Computed values

According to DFT (PBEsol), ordered Ge₀.₅Si₀.₅C [Pmm2] has a cell volume per atom of 11.6 Å^3/atom.

According to DFT (r2SCAN), Y2Pt3PdAl2 [P3m1] (-1.5% uniaxial strain along [0001]) has a length of lattice vector a of 4.335 Å, a c of 9.115 Å, a mass density of 10.34 g/cm^3, a ⟨dNN⟩ of 2.686 Å, a shortest Pd–neighbor distance in the first coordination shell of 2.632 Å and a longest Pd bond length in the first coordination shell of 3.047 Å.

At the HSE12s level, HfZrTaTe₆ (hafnium zirconium tantalum telluride) [R3] shows a density of states within about 0.2 eV of the Fermi energy of 0.394 states/eV per atom.

According to PET-OMat-S (machine-learned potential), ordered Hg₀.₆Zn₀.₄Se₀.₂Te₀.₁S₀.₇ [Pm] (remark: without LO-TO splitting) has a highest optical phonon frequency at Γ of 298 cm-1.

According to DFT (PBEsol), KNaUCl6 [Cm] has a cell volume per atom of 29.9 Å^3/atom.

At the rVV10 level, C5H10F6N2O4S2 [P21/c] shows an E_form of -0.77 eV per atom.

According to hybrid DFT (HSE06), Ca₂H₂O₃ [P-3m1] (uniaxial strain ∥ [11-20]: +1.6%) (remark: doubtful) has a mh* (harmonic average over directions) of 1.551 m_0.

At the GW (G0W0 from PBEsol) level, C₄F₄N₄SSe₃Sn₄ [Pm] (under biaxial strain of +1.5% in the (001) plane) shows a computed bandgap of 3.82 eV.

According to DFT (r2SCAN), InGa₃Al₃As₇ (indium gallium aluminum arsenide) [R3m] (keeping the InGa₃Al₃P₇ lattice) has a ⟨dNN⟩ of 2.378 Å and a ⟨d⟩ from the As site to its 4 NNs of 2.396 Å.

At the hybrid DFT (HSE06) level, KNaSr2Cl6 [R3] (+2.25% uniaxial strain along [11-20]) shows a length of lattice vector a of 7.450 Å, a c of 19.58 Å, a mass density of 2.348 g/cm^3, a ⟨dNN⟩ of 2.900 Å, a shortest Sr–neighbor distance in the first coordination shell of 2.867 Å and a longest Sr bond length in the first coordination shell of 2.950 Å.

According to rev-vdW-DF2, F₂NiO₆Te₂ [P-3] has a maximum spin magnetic moment on a single atom of 1.467 μB.

At the hybrid DFT (HSE06) level, Mg2V3O8 [C2/m] (+1.5% biaxial strain in the (001) plane) shows a cell volume per atom of 10.4 Å^3/atom.

According to DFT (r2SCAN), Pt5NiZn4 [P4/mmm] has a computed bandgap of 0.00 eV.

At the DFT (r2SCAN) level, MoTi₃NiSi₇ (molybdenum titanium nickel silicide) [Pmm2] (keeping the MoCo₃NiSi₇ lattice) shows a density of states within about 0.4 eV of the Fermi energy of 0.436 states/eV per atom.

According to SevenNet-l3i5 (machine-learned potential), AsAuSe₄ [C2/c] (remark: doubtful: it relaxed to a cell whose proportions differ from the given one's by over 8%) has an E_form of -0.01 eV per atom.

According to rev-vdW-DF2, TaW₃Te₈ (tantalum tungsten telluride) [P-6m2] has an E_form of -0.11 eV per atom.